Simulation summary

Compound, Case, Theory, Remark, Result
cyclo[CCHCHCHCHCH] surface species on iridium (211), -, RPBE//rev-vdW-DF2, the same calculation in rev-vdW-DF2 missed its lab check, formation energy (against CH4(g) and H2(g)) 7.02 eV
Mo(CH₃) on the (321) surface of molybdenum, -, rev-vdW-DF2, "this method missed its lab check; some starts fell apart, so it may be short-lived", "formation energy (against Mo(s), CH4(g) and H2(g)) 0.32 eV"
hydrogen interstitial near the heterointerface of an amorphous Al₂O₃ film on amorphous SiO₂, "depth of 0.3 Å in amorphous SiO₂ from interface 2, 1 O neighbor(s) in charge state +1, 1 Al neighbor(s) in charge state -1, E_F = E_VBM of a-Al₂O₃, referenced to molecular H₂", HISS, "one site in one model; a lower state of another sort isn't counted; the H stays a proton, with its electrons on the stack's own atoms; not checked against measurements", formation energy (charge 0) 2.43 eV
Co(CH₂CHCH₂)* on Si-terminated CoSi₂(111) precovered with 16.1 Si*/nm², slab area 1.12 × 10⁻¹⁴ cm² per cell, optB88-vdW//rev-vdW-DF2, the same calculation in rev-vdW-DF2 missed its lab check on clean surfaces, "formation energy (against Co(s), CH4(g) and H2(g)) 2.17 eV; change in adsorption energy from the clean surface (positive if weaker) 0.44 eV"